Relaxed structures from a DFT study of interstitial Li at the As core of the 30° Shockley partial in BAs (F-43m)

They can include metastable forms and reference structures, such as a clean host or a free molecule. Learned potentials proposed many of the starting structures, and made any amorphous part.

The defect in the dipole's cell (As288B288Li, charge -3), relaxed in r2SCAN:
577
Lattice="18.0959 -16.6167 0.8433 17.1672 16.6167 -0.6945 0 0 13.5337" pbc="T T T"
As 10.55 7.947 -0.273
B 12.524 8.636 -0.177
B 24.258 8.648 -0.208
As 12.541 10.72 -0.154
B 14.571 3.102 -0.061
B 20.44 3.113 -0.054
As 14.52 5.174 -0.122
As 20.394 5.181 -0.099
B 16.476 5.866 -0.099
B 22.333 5.881 -0.142
As 16.46 7.938 -0.111
As 22.317 7.944 -0.148
B 18.416 8.627 -0.104
As 18.425 10.699 -0.079
B 14.518 11.399 -0.091
B 20.378 11.388 -0.094
As 18.507 2.414 -0.028
As 14.566 13.474 -0.021
As 20.408 13.46 -0.034
B 16.54 14.168 0.006
B 12.784 0.324 0.106
B 18.6 0.341 0.062
B 22.658 -2.406 0.222
As 10.866 -0.387 0.185
B 10.941 -2.465 0.277
As 24.712 -5.854 0.377
B 9.049 -5.267 0.428
As 9.037 -3.226 0.436
As 26.685 -3.016 0.417
As 7.092 -5.922 0.508
B 26.682 -5.129 0.467
B 5.188 -2.466 0.622
B 28.704 -2.372 0.769
As 5.253 -0.368 0.753
B 3.354 0.345 0.832
As 34.759 -0.354 0.969
B 32.848 0.354 1.016
As 3.548 2.431 1.01
B 5.552 3.111 1.083
As 28.85 -0.292 1.151
As 5.598 5.188 1.158
B 29.112 3.186 1.294
As 29.14 5.235 1.323
B 7.584 5.855 1.315
B 25.25 5.914 1.441
B 9.566 8.662 1.385
As 9.631 2.341 1.503
As 27.178 2.526 1.484
As 11.556 5.16 1.488
As 23.318 5.197 1.537
B 13.522 5.863 1.549
As 13.51 7.942 1.531
As 25.242 7.962 1.451
As 21.43 2.423 1.638
B 11.599 3.078 1.563
B 23.355 3.131 1.577
As 17.466 5.175 1.601
B 19.412 5.867 1.592
As 19.392 7.934 1.583
B 15.476 8.63 1.576
B 21.339 8.623 1.557
As 15.489 10.705 1.603
As 21.34 10.684 1.58
B 17.453 11.394 1.623
As 25.394 -0.292 1.746
B 21.531 0.351 1.724
As 15.576 2.409 1.652
B 17.518 3.105 1.651
As 17.492 13.468 1.686
B 19.448 14.164 1.68
B 17.748 -13.474 1.846
As 13.782 -0.367 1.798
As 19.601 -0.35 1.758
B 15.7 0.337 1.766
As 15.789 -14.172 1.855
As 17.8 -11.403 1.91
B 19.764 -10.713 1.928
As 15.86 -5.88 1.942
B 17.807 -5.188 1.93
As 17.761 -3.118 1.878
B 13.858 -2.439 1.894
B 19.704 -2.422 1.873
B 9.853 0.293 1.89
B 13.917 -10.698 1.961
As 13.926 -8.637 1.981
As 19.785 -8.639 1.954
B 21.75 -7.952 1.996
B 15.873 -7.947 1.952
As 21.743 -5.873 1.977
B 11.96 -5.217 1.997
B 23.704 -5.172 2.035
As 11.932 -3.149 1.955
As 23.668 -3.093 1.963
B 25.619 -2.355 2.019
As 25.696 -8.662 2.134
B 10.033 -7.992 2.073
As 10.032 -5.951 2.08
As 27.675 -5.855 2.202
B 6.115 -5.253 2.225
B 8.062 -2.578 2.169
B 27.163 0.573 2.169
As 6.122 -3.201 2.275
B 29.661 -5.191 2.369
As 29.701 -3.111 2.445
B 31.705 -2.439 2.523
As 8.063 -0.564 2.506
As 2.362 -0.357 2.498
B 0.449 0.349 2.545
B 6.239 0.325 2.458
As 31.897 -0.353 2.693
B 30.022 0.351 2.773
As 6.536 2.389 2.779
As 30.078 2.455 2.927
B 28.17 5.923 3.038
B 8.578 3.029 3.095
B 26.204 3.29 3.136
As 8.576 5.135 3.053
As 26.206 5.294 3.132
B 10.553 5.852 3.145
As 10.55 7.949 3.11
B 22.339 5.875 3.241
As 22.32 7.936 3.235
B 12.524 8.639 3.209
B 24.266 8.623 3.174
As 12.539 10.724 3.232
As 12.631 2.395 3.296
As 24.321 2.461 3.273
B 14.578 3.103 3.321
B 20.447 3.11 3.329
As 14.523 5.175 3.26
As 20.398 5.178 3.283
B 16.478 5.867 3.283
As 16.46 7.938 3.271
B 18.415 8.627 3.279
As 18.423 10.698 3.304
B 14.515 11.401 3.298
B 20.375 11.386 3.287
As 20.403 13.458 3.345
B 18.618 0.342 3.445
B 24.358 0.371 3.385
As 18.512 2.413 3.355
As 14.559 13.476 3.371
B 16.533 14.168 3.397
As 18.699 -14.177 3.526
As 16.689 -0.355 3.469
As 22.475 -0.335 3.454
B 12.818 0.326 3.477
B 14.847 -13.464 3.575
B 20.677 -13.478 3.551
As 14.882 -11.396 3.632
As 20.736 -11.406 3.62
B 16.834 -10.708 3.614
As 16.848 -8.638 3.639
B 18.803 -7.949 3.643
As 18.792 -5.878 3.631
B 14.882 -5.194 3.636
B 20.746 -5.187 3.65
As 14.841 -3.127 3.588
As 20.699 -3.114 3.59
B 16.775 -2.427 3.56
B 22.644 -2.406 3.61
As 10.922 -0.39 3.555
B 22.714 -10.727 3.683
As 11.01 -8.651 3.749
As 22.737 -8.643 3.703
B 12.952 -7.953 3.686
As 12.942 -5.893 3.68
B 10.955 -2.477 3.652
B 24.711 -7.952 3.795
As 24.713 -5.855 3.76
B 9.062 -5.308 3.792
B 26.688 -5.136 3.848
As 9.06 -3.283 3.79
As 26.699 -3.03 3.794
As 7.098 -5.94 3.886
B 5.178 -2.467 3.995
B 27.224 0.567 3.994
B 28.732 -2.39 4.131
As 5.222 -0.365 4.113
B 3.333 0.351 4.202
As 34.739 -0.354 4.381
As 28.981 -0.316 4.413
B 32.82 0.352 4.43
As 3.547 2.433 4.391
B 5.558 3.104 4.467
As 5.6 5.184 4.542
B 29.131 3.195 4.645
As 27.21 2.516 4.715
As 29.147 5.239 4.699
B 7.586 5.853 4.699
B 9.566 8.663 4.77
As 9.653 2.354 4.876
B 11.612 3.088 4.942
As 11.563 5.166 4.87
As 23.316 5.199 4.93
B 13.527 5.866 4.932
B 25.248 5.918 4.856
As 13.513 7.943 4.914
As 25.242 7.965 4.858
B 21.341 8.625 4.938
As 25.519 -0.277 5.007
As 15.579 2.41 5.036
As 21.426 2.424 5.031
B 17.52 3.106 5.034
B 23.35 3.133 4.969
As 17.467 5.176 4.984
B 19.414 5.868 4.974
As 19.394 7.935 4.965
B 15.479 8.63 4.959
As 15.493 10.704 4.986
As 21.343 10.688 4.959
B 17.455 11.393 5.006
As 8.084 -0.569 5.149
B 15.704 0.338 5.149
B 21.514 0.351 5.134
As 17.497 13.466 5.069
B 19.453 14.163 5.061
As 15.782 -14.173 5.247
B 17.744 -13.474 5.237
As 13.787 -0.366 5.182
As 19.593 -0.35 5.162
B 9.913 0.304 5.211
As 17.798 -11.403 5.297
B 13.92 -10.695 5.342
B 19.762 -10.712 5.314
As 19.785 -8.637 5.339
B 15.874 -7.946 5.337
As 15.86 -5.88 5.328
B 17.806 -5.188 5.316
As 11.937 -3.151 5.338
As 17.76 -3.118 5.265
As 23.681 -3.08 5.341
B 13.861 -2.439 5.276
B 19.701 -2.422 5.261
As 13.927 -8.635 5.366
B 21.751 -7.949 5.38
As 21.746 -5.869 5.361
B 11.962 -5.218 5.38
B 23.711 -5.165 5.417
B 25.644 -2.342 5.382
As 25.696 -8.664 5.519
B 10.033 -7.99 5.464
As 10.033 -5.949 5.468
B 8.082 -2.582 5.473
As 27.672 -5.853 5.589
B 6.119 -5.247 5.599
As 6.134 -3.192 5.639
B 29.654 -5.186 5.759
As 29.689 -3.1 5.841
B 6.304 0.306 5.784
B 31.686 -2.432 5.916
As 2.377 -0.359 5.877
B 0.472 0.35 5.926
As 31.799 -0.34 6.109
B 29.851 0.386 6.196
As 6.56 2.372 6.152
As 30.029 2.467 6.318
As 8.582 5.131 6.434
B 28.176 5.908 6.422
B 8.59 3.022 6.475
B 26.265 3.12 6.509
As 26.241 5.203 6.509
B 10.556 5.852 6.528
As 10.552 7.948 6.493
As 24.343 2.444 6.649
As 14.524 5.177 6.644
B 22.334 5.882 6.625
As 22.319 7.945 6.618
B 12.526 8.637 6.59
B 24.26 8.65 6.556
As 12.542 10.721 6.613
B 24.507 0.384 6.735
As 12.63 2.399 6.68
As 18.507 2.414 6.741
B 14.578 3.104 6.705
B 20.44 3.114 6.714
As 20.395 5.182 6.668
B 16.479 5.868 6.667
As 16.462 7.94 6.655
B 18.418 8.629 6.662
As 18.426 10.7 6.687
B 14.519 11.4 6.677
B 20.38 11.389 6.669
As 14.567 13.474 6.748
As 20.413 13.461 6.724
As 22.555 -0.335 6.816
B 18.6 0.342 6.834
B 16.54 14.168 6.775
As 18.708 -14.177 6.909
B 20.683 -13.478 6.935
B 16.769 -2.427 6.945
As 10.89 -0.385 6.918
As 16.675 -0.354 6.859
B 12.796 0.328 6.851
B 14.824 -13.47 6.964
As 14.874 -11.399 7.018
As 20.739 -11.406 7.003
B 16.829 -10.71 6.999
As 16.847 -8.639 7.024
B 18.803 -7.949 7.028
As 18.793 -5.876 7.015
B 14.877 -5.194 7.022
B 20.749 -5.184 7.033
As 14.835 -3.125 6.975
As 20.706 -3.109 6.972
B 10.953 -2.463 7.025
B 22.658 -2.405 6.99
B 22.717 -10.729 7.065
As 11.005 -8.655 7.138
As 22.739 -8.644 7.087
B 12.949 -7.955 7.072
As 12.937 -5.893 7.066
As 24.711 -5.854 7.144
As 9.052 -3.227 7.15
B 24.711 -7.951 7.178
B 9.054 -5.268 7.164
B 26.682 -5.129 7.234
As 26.684 -3.016 7.184
As 7.096 -5.919 7.267
B 5.195 -2.468 7.372
B 28.704 -2.372 7.536
As 5.275 -0.372 7.487
B 3.364 0.344 7.572
As 34.758 -0.355 7.743
B 32.847 0.354 7.788
As 3.557 2.426 7.77
B 5.568 3.093 7.843
As 28.85 -0.292 7.92
As 5.604 5.178 7.921
B 29.112 3.187 8.064
As 29.14 5.236 8.095
B 7.589 5.851 8.081
B 25.25 5.92 8.209
As 25.24 7.97 8.219
B 9.567 8.662 8.151
As 8.043 -0.52 8.3
As 9.652 2.354 8.262
As 27.177 2.526 8.252
B 11.608 3.09 8.328
B 23.355 3.133 8.345
As 11.563 5.167 8.255
As 23.319 5.2 8.304
B 13.526 5.868 8.316
As 13.513 7.946 8.298
As 19.395 7.937 8.35
B 15.479 8.632 8.343
B 21.342 8.629 8.322
As 21.346 10.692 8.343
As 15.573 2.411 8.422
As 21.43 2.424 8.406
B 17.516 3.106 8.42
As 17.466 5.176 8.369
B 19.413 5.869 8.36
As 15.493 10.707 8.37
B 17.457 11.396 8.389
B 19.462 14.164 8.445
As 19.601 -0.349 8.528
As 25.395 -0.292 8.514
B 15.683 0.339 8.538
B 21.531 0.352 8.493
As 17.501 13.47 8.453
As 15.789 -14.172 8.623
B 17.748 -13.474 8.615
As 17.76 -3.116 8.648
B 19.703 -2.421 8.641
As 13.754 -0.362 8.572
B 9.878 0.299 8.578
As 17.801 -11.403 8.679
B 13.917 -10.698 8.73
B 19.764 -10.713 8.696
As 19.785 -8.639 8.722
B 15.873 -7.946 8.721
As 15.859 -5.879 8.712
As 21.743 -5.873 8.744
B 17.806 -5.187 8.698
As 11.922 -3.14 8.721
As 23.668 -3.092 8.73
B 13.849 -2.434 8.661
As 13.925 -8.636 8.751
B 10.024 -7.968 8.845
B 21.75 -7.952 8.763
B 11.954 -5.206 8.764
B 23.704 -5.171 8.802
B 8.078 -2.516 8.842
B 25.619 -2.355 8.786
As 25.697 -8.665 8.901
As 10.017 -5.914 8.851
B 27.163 0.573 8.937
As 27.676 -5.855 8.969
B 6.123 -5.24 8.985
As 6.143 -3.185 9.02
B 29.661 -5.191 9.137
As 29.702 -3.111 9.213
B 6.346 0.311 9.194
B 31.705 -2.439 9.291
As 2.395 -0.358 9.258
B 0.47 0.348 9.311
As 31.897 -0.354 9.463
B 30.022 0.351 9.543
As 6.558 2.378 9.54
As 30.079 2.454 9.695
As 8.581 5.133 9.818
B 28.167 5.932 9.805
B 8.584 3.026 9.859
B 26.204 3.292 9.903
As 26.206 5.297 9.899
B 10.555 5.854 9.912
As 10.551 7.95 9.877
B 24.266 8.635 9.941
As 24.322 2.463 10.04
As 14.52 5.175 10.028
B 22.339 5.88 10.008
As 16.461 7.939 10.039
As 22.32 7.943 10.002
B 12.524 8.64 9.976
B 18.417 8.629 10.046
As 12.54 10.725 9.999
As 12.618 2.398 10.068
As 18.51 2.414 10.123
B 14.57 3.102 10.091
B 20.446 3.111 10.096
As 20.399 5.181 10.051
B 16.476 5.867 10.051
As 18.428 10.701 10.07
B 14.517 11.402 10.064
B 20.383 11.391 10.054
As 14.563 13.477 10.137
As 20.42 13.462 10.11
As 16.678 -0.353 10.238
As 22.476 -0.335 10.221
B 18.612 0.343 10.213
B 24.359 0.372 10.152
B 16.54 14.168 10.163
As 18.706 -14.178 10.291
B 14.847 -13.464 10.343
B 20.685 -13.482 10.314
B 16.769 -2.425 10.327
As 10.822 -0.385 10.315
B 12.755 0.33 10.254
As 14.883 -11.396 10.4
As 20.74 -11.409 10.385
B 16.834 -10.708 10.381
B 22.719 -10.732 10.446
As 16.849 -8.638 10.407
B 18.804 -7.949 10.41
As 12.935 -5.885 10.448
As 18.792 -5.877 10.398
B 14.876 -5.19 10.403
B 20.746 -5.187 10.417
As 14.832 -3.121 10.357
As 20.699 -3.114 10.357
B 10.942 -2.457 10.417
B 22.644 -2.405 10.377
As 11.004 -8.637 10.517
As 22.74 -8.646 10.468
B 12.948 -7.946 10.454
As 24.714 -5.856 10.526
B 24.712 -7.953 10.56
B 9.031 -5.239 10.565
B 26.688 -5.136 10.614
As 9.029 -3.178 10.56
As 26.699 -3.031 10.561
Li 7.972 -0.793 10.612
As 7.09 -5.924 10.655
B 5.206 -2.468 10.765
B 27.224 0.568 10.761
B 28.731 -2.39 10.898
As 5.312 -0.375 10.889
B 3.391 0.347 10.955
As 34.752 -0.354 11.146
As 28.98 -0.317 11.18
B 32.828 0.351 11.196
As 3.56 2.43 11.152
B 5.563 3.102 11.226
As 5.604 5.183 11.304
B 29.131 3.196 11.41
As 27.21 2.517 11.481
As 29.146 5.24 11.462
B 7.588 5.853 11.465
B 9.566 8.663 11.537
As 11.555 5.161 11.639
B 25.248 5.923 11.622
As 25.239 7.971 11.624
As 9.624 2.345 11.652
B 11.593 3.081 11.714
B 23.35 3.135 11.735
As 23.316 5.202 11.696
B 13.522 5.863 11.7
B 19.412 5.868 11.742
As 13.511 7.941 11.681
As 19.393 7.936 11.733
B 15.478 8.629 11.726
B 21.34 8.627 11.706
As 21.343 10.69 11.73
As 25.519 -0.277 11.773
As 15.572 2.41 11.804
As 21.426 2.424 11.798
B 17.516 3.105 11.802
As 17.465 5.176 11.751
As 15.494 10.704 11.752
B 17.458 11.394 11.772
As 17.504 13.467 11.834
B 19.464 14.163 11.828
As 19.592 -0.349 11.927
B 15.684 0.339 11.914
B 21.514 0.352 11.899
As 15.786 -14.174 12.013
B 17.748 -13.476 12.002
As 17.758 -3.117 12.03
B 13.847 -2.434 12.044
B 19.7 -2.422 12.027
As 13.755 -0.362 11.95
B 9.791 0.292 12.011
As 17.801 -11.404 12.062
B 13.92 -10.694 12.107
B 19.765 -10.714 12.079
As 13.927 -8.634 12.131
As 19.786 -8.639 12.105
B 21.752 -7.95 12.145
B 15.873 -7.945 12.102
As 15.859 -5.879 12.093
As 21.747 -5.87 12.126
B 11.953 -5.205 12.147
B 17.805 -5.187 12.081
As 11.919 -3.138 12.109
As 23.681 -3.081 12.108
B 25.645 -2.342 12.148
B 10.024 -7.968 12.228
As 10.016 -5.914 12.236
B 23.711 -5.166 12.183
As 25.696 -8.664 12.285
B 8.054 -2.51 12.339
As 27.672 -5.853 12.356
B 6.118 -5.243 12.375
As 6.131 -3.189 12.429
B 29.654 -5.185 12.526
As 29.689 -3.1 12.607
As 2.408 -0.359 12.639
B 6.256 0.326 12.626
B 31.687 -2.432 12.681
B 0.491 0.348 12.687
As 8.079 -0.51 12.91
As 31.801 -0.34 12.873
As 6.532 2.389 12.932
B 29.852 0.386 12.961
As 30.03 2.467 13.082
B 8.57 3.026 13.248
As 8.575 5.133 13.204
B 28.176 5.908 13.182
B 26.265 3.119 13.274
As 26.241 5.203 13.274
B 10.551 5.851 13.297
As 12.62 2.393 13.45
As 24.343 2.444 13.415
B 24.507 0.384 13.501
As 16.675 -0.355 13.618
As 22.555 -0.336 13.581
As 18.712 -14.178 13.674
B 14.825 -13.47 13.728
B 20.687 -13.481 13.698
As 14.834 -3.125 13.738
As 20.706 -3.11 13.738
B 16.769 -2.427 13.71
As 14.874 -11.399 13.782
As 20.741 -11.408 13.768
B 16.83 -10.711 13.764
B 22.718 -10.728 13.83
As 16.848 -8.639 13.789
B 12.948 -7.955 13.835
B 18.804 -7.949 13.792
As 12.936 -5.892 13.828
As 18.794 -5.876 13.78
B 14.877 -5.194 13.784
B 20.75 -5.185 13.799
As 11.005 -8.656 13.895
As 22.739 -8.644 13.852
B 24.711 -7.951 13.944
